Q: What does r2SCAN meta-GGA give for an O atom (bonded to 1 In, 1 Ga and 1 Zn; 2.64 Å from the defect) at an O vacancy with one H 4.1 Å away (charge +1; as H on metal; the missing O was bonded to 2 Ga and 1 Zn; the metals nearest to the vacant site are Zn at 2.0 Å, Ga at 2.5 Å, Ga at 3.3 Å, In at 3.6 Å and In at 3.7 Å) in low-density a-InGaZnO4 (ρ = 4.75 g/cm³) (remark: not checked against measurements; a learned potential made the glass; includes a lasting rearrangement of the glass; without the cell's charged background, about 0.2 eV higher per unit of positive charge; with the core hole its sign may differ)?
A: The initial-state contribution to the O 1s binding energy shift from the average over O atoms in the defect-free film is 0.57 eV and the initial-state chemical shift of the O 1s XPS binding energy from the same atom's defect-free value is -0.05 eV.

Q: What does r2SCAN meta-GGA give for an O atom (bonded to 3 In and 1 Ga; 3.41 Å from the defect) at an O vacancy (charge +2; the missing O was bonded to 2 In and 1 Zn; nearest metals Zn at 2.4 Å, Zn at 2.6 Å, In at 2.7 Å, In at 3.0 Å and In at 3.1 Å) in amorphous In-Ga-Zn oxide (In:Ga:Zn = 2:1:3) (remark: not checked against measurements; a learned potential made the glass; without the cell's charged background, about 0.2 eV higher per unit of positive charge; with the core hole its sign may differ)?
A: The initial-state contribution to the O 1s binding energy shift from the average over O atoms in the defect-free film is 0.12 eV and the initial-state chemical shift of the O 1s XPS binding energy from the same atom's defect-free value is -0.02 eV.

Q: What does r2SCAN meta-GGA give for an O atom (bonded to 2 Ga and 1 Zn; 3.60 Å from the defect) at an O vacancy holding two H (charge +2; as one H on metal and a hydroxyl; the missing O was bonded to 3 Ga; nearest metals Ga at 1.6 Å, Ga at 2.6 Å, Ga at 3.0 Å, Ga at 3.3 Å and Ga at 3.3 Å) in amorphous Ga-Zn oxide (Ga:Zn = 5:1) (remark: not checked against measurements; a learned potential made the glass; without the cell's charged background, about 0.2 eV higher per unit of positive charge; with the core hole its sign may differ)?
A: The initial-state contribution to the O 1s binding energy shift from the average over O atoms in the defect-free film is 0.17 eV and the initial-state chemical shift of the O 1s XPS binding energy from the same atom's defect-free value is 0.13 eV.

Q: What does r2SCAN meta-GGA give for an O atom (neighbours Ga at 1.87 Å (which has 4 O), In at 2.10 Å (5 O), In at 2.21 Å (6 O); 2.52 Å from the defect) at an O vacancy with one H 2.8 Å away (charge -1; as H on metal; the missing O was bonded to 2 In, 1 Ga and 1 Zn; the metals nearest to the vacant site are In at 1.5 Å, In at 2.1 Å, Zn at 2.2 Å, Ga at 2.2 Å and Ga at 3.4 Å) in a-InGaZnO (In:Ga:Zn = 3:1:2) (remark: not checked against measurements; a learned potential made the glass; metals trap two of the electrons, and in HSE06 such forms are almost never as stable as charge +1; without the cell's charged background, about 0.2 eV higher per unit of positive charge; with the core hole its sign may differ)?
A: The initial-state contribution to the O 1s binding energy shift from the average over O atoms in the defect-free film is 0.60 eV and the initial-state chemical shift of the O 1s XPS binding energy from the same atom's defect-free value is 0.30 eV.

Task: estimate the r2SCAN meta-GGA result for an O atom (bonded to 3 In and 1 Zn; 2.52 Å from the defect) at an O vacancy holding one H (charge +1; as H on metal; the missing O was bonded to 3 In and 1 Zn; nearest metals In at 2.0 Å, Zn at 2.2 Å, In at 2.2 Å, In at 2.7 Å and Zn at 3.3 Å) in amorphous ternary oxide containing indium and zinc in a mole ratio of 2 to 1 (remark: not checked against measurements; a learned potential made the glass; without the cell's charged background, about 0.2 eV higher per unit of positive charge; with the core hole its sign may differ).
Answer: initial-state contribution to the O 1s binding energy shift from the average over O atoms in the defect-free film -0.14 eV and initial-state chemical shift of the O 1s XPS binding energy from the same atom's defect-free value 0.17 eV

Task: estimate the r2SCAN meta-GGA result for an O atom (bonded to 1 In, 1 Ga and 1 Zn; 2.04 Å from the defect) at interstitial H (charge +1; as a hydroxyl; nearest metals In at 2.5 Å, In at 2.6 Å, In at 2.8 Å, In at 2.9 Å and Ga at 3.1 Å) in a-InGaZnO (In:Ga:Zn = 2:3:1) (remark: not checked against measurements; a learned potential made the glass; without the cell's charged background, about 0.2 eV higher per unit of positive charge; with the core hole its sign may differ).
Answer: initial-state contribution to the O 1s binding energy shift from the average over O atoms in the defect-free film -0.50 eV and initial-state chemical shift of the O 1s XPS binding energy from the same atom's defect-free value 0.24 eV

Task: estimate the r2SCAN meta-GGA result for an O atom (bonded to 3 In and 1 Ga; to 2 In and 1 Ga without the defect; 3.43 Å from the defect) at interstitial H (charge -1; as a hydroxyl; nearest metals In at 2.6 Å, In at 2.6 Å, In at 3.0 Å, In at 3.0 Å and Ga at 3.2 Å) in amorphous In-Ga oxide (In:Ga = 3:1) (remark: not checked against measurements; a learned potential made the glass; it may ionize in a larger cell; metals trap two of the electrons, and in HSE06 such forms are almost never as stable as charge +1; includes a lasting rearrangement of the glass; without the cell's charged background, about 0.2 eV higher per unit of positive charge; with the core hole its sign may differ).
Answer: initial-state contribution to the O 1s binding energy shift from the average over O atoms in the defect-free film 0.62 eV and initial-state chemical shift of the O 1s XPS binding energy from the same atom's defect-free value 0.42 eV

Q: What does r2SCAN meta-GGA give for an O atom (bonded to 2 Ga and 1 Zn; 3.60 Å from the defect) at an O vacancy holding one H (charge +1; as H on metal; the missing O was bonded to 3 Ga; nearest metals Ga at 1.8 Å, Ga at 1.9 Å, Ga at 2.8 Å, Ga at 3.5 Å and Ga at 3.7 Å) in amorphous ternary oxide containing gallium and zinc in a mole ratio of 2 to 1 (remark: not checked against measurements; a learned potential made the glass; includes a lasting rearrangement of the glass; without the cell's charged background, about 0.2 eV higher per unit of positive charge; with the core hole its sign may differ)?
A: The initial-state contribution to the O 1s binding energy shift from the average over O atoms in the defect-free film is -0.28 eV and the initial-state chemical shift of the O 1s XPS binding energy from the same atom's defect-free value is -0.06 eV.

Task: estimate the r2SCAN meta-GGA result for an O atom (bonded to 1 In and 2 Ga; 3.68 Å from the defect) at interstitial H (charge -1; as H on metal; nearest metals Ga at 1.8 Å, In at 2.0 Å, In at 2.7 Å, Ga at 3.2 Å and In at 3.4 Å) in amorphous ternary oxide containing indium and gallium in a mole ratio of 1 to 2 (remark: not checked against measurements; a learned potential made the glass; usually not the lowest form at this charge; without the cell's charged background, about 0.2 eV higher per unit of positive charge; with the core hole its sign may differ).
Answer: initial-state contribution to the O 1s binding energy shift from the average over O atoms in the defect-free film 0.10 eV and initial-state chemical shift of the O 1s XPS binding energy from the same atom's defect-free value -0.04 eV

Q: What does r2SCAN meta-GGA give for an O atom (bonded to 1 In, 1 Ga and 1 Zn; 3.01 Å from the defect) at interstitial H (charge -1; as H on metal; nearest metals Zn at 1.7 Å, In at 1.8 Å, Ga at 2.8 Å, Ga at 2.9 Å and Ga at 3.4 Å) in a-InGaZnO (In:Ga:Zn = 1:4:1) (remark: not checked against measurements; a learned potential made the glass; usually not the lowest form at this charge; without the cell's charged background, about 0.2 eV higher per unit of positive charge; with the core hole its sign may differ)?
A: The initial-state contribution to the O 1s binding energy shift from the average over O atoms in the defect-free film is -0.28 eV and the initial-state chemical shift of the O 1s XPS binding energy from the same atom's defect-free value is -0.06 eV.

Task: estimate the r2SCAN meta-GGA result for an O atom (bonded to 4 In; 3.36 Å from the defect) at an O vacancy holding one H (charge -1; as H on metal; the missing O was bonded to 3 In; nearest metals In at 1.9 Å, In at 2.0 Å, In at 2.4 Å, In at 3.0 Å and Ga at 3.5 Å) in amorphous In-Ga-Zn oxide (In:Ga:Zn = 3:2:1) (remark: not checked against measurements; a learned potential made the glass; metals trap two of the electrons, and in HSE06 such forms are almost never as stable as charge +1; without the cell's charged background, about 0.2 eV higher per unit of positive charge; with the core hole its sign may differ).
Answer: initial-state contribution to the O 1s binding energy shift from the average over O atoms in the defect-free film -0.10 eV and initial-state chemical shift of the O 1s XPS binding energy from the same atom's defect-free value -0.12 eV

Q: What does r2SCAN meta-GGA give for an O atom (bonded to 3 In and 1 Zn; 3.23 Å from the defect) at an O vacancy holding one H (charge +1; as H on metal; the missing O was bonded to 1 In and 3 Zn; nearest metals Zn at 1.8 Å, Zn at 2.0 Å, In at 2.4 Å, Zn at 2.5 Å and Zn at 3.0 Å) in amorphous ternary oxide containing indium and zinc in a mole ratio of 1 to 3 (remark: not checked against measurements; a learned potential made the glass; without the cell's charged background, about 0.2 eV higher per unit of positive charge; with the core hole its sign may differ)?
A: The initial-state contribution to the O 1s binding energy shift from the average over O atoms in the defect-free film is 0.28 eV and the initial-state chemical shift of the O 1s XPS binding energy from the same atom's defect-free value is 0.13 eV.

Task: estimate the r2SCAN meta-GGA result for an O atom (bonded to 3 Ga; 2.36 Å from the defect) at an O vacancy with one H 2.6 Å away (charge -1; as H on metal; the missing O was bonded to 4 Ga; the metals nearest to the vacant site are Ga at 1.5 Å, Ga at 1.8 Å, Ga at 2.3 Å, Ga at 2.3 Å and Ga at 3.3 Å) in Ga2O3 in the amorphous state (remark: not checked against measurements; a learned potential made the glass; metals trap two of the electrons; without the cell's charged background, about 0.2 eV higher per unit of positive charge; with the core hole its sign may differ).
Answer: initial-state contribution to the O 1s binding energy shift from the average over O atoms in the defect-free film -0.17 eV and initial-state chemical shift of the O 1s XPS binding energy from the same atom's defect-free value -0.44 eV

Task: estimate the r2SCAN meta-GGA result for an O atom (bonded to 4 In; 3.27 Å from the defect) at interstitial H (charge -1; as a hydroxyl; nearest metals Ga at 2.7 Å, Zn at 2.7 Å, In at 2.8 Å, In at 3.0 Å and In at 3.2 Å) in a-InGaZnO (In:Ga:Zn = 10:1:1) (remark: not checked against measurements; a learned potential made the glass; it may ionize in a larger cell; metals trap two of the electrons, and in HSE06 such forms are almost never as stable as charge +1; includes a lasting rearrangement of the glass; without the cell's charged background, about 0.2 eV higher per unit of positive charge; with the core hole its sign may differ).
Answer: initial-state contribution to the O 1s binding energy shift from the average over O atoms in the defect-free film 0.35 eV and initial-state chemical shift of the O 1s XPS binding energy from the same atom's defect-free value 0.40 eV

Q: What does r2SCAN meta-GGA give for an O atom (bonded to 2 In and 2 Zn; 3.79 Å from the defect) at an O vacancy holding one H (charge +1; as H on metal; the missing O was bonded to 1 In and 3 Zn; nearest metals Zn at 2.0 Å, Zn at 2.2 Å, In at 2.6 Å, Zn at 2.7 Å and Zn at 3.2 Å) in amorphous ternary oxide containing indium and zinc in a mole ratio of 1 to 5 (remark: not checked against measurements; a learned potential made the glass; without the cell's charged background, about 0.2 eV higher per unit of positive charge; with the core hole its sign may differ)?
A: The initial-state contribution to the O 1s binding energy shift from the average over O atoms in the defect-free film is 0.41 eV and the initial-state chemical shift of the O 1s XPS binding energy from the same atom's defect-free value is 0.26 eV.

Q: What does r2SCAN meta-GGA give for an O atom (bonded to 3 In; 2.94 Å from the defect) at an O vacancy holding one H (charge +1; as H on metal; the missing O was bonded to 2 In and 2 Zn; nearest metals Zn at 1.9 Å, In at 2.1 Å, In at 2.2 Å, Zn at 2.3 Å and Zn at 3.0 Å) in amorphous ternary oxide containing indium and zinc in a mole ratio of 1 to 1 (remark: not checked against measurements; a learned potential made the glass; without the cell's charged background, about 0.2 eV higher per unit of positive charge; with the core hole its sign may differ)?
A: The initial-state contribution to the O 1s binding energy shift from the average over O atoms in the defect-free film is -0.38 eV and the initial-state chemical shift of the O 1s XPS binding energy from the same atom's defect-free value is 0.08 eV.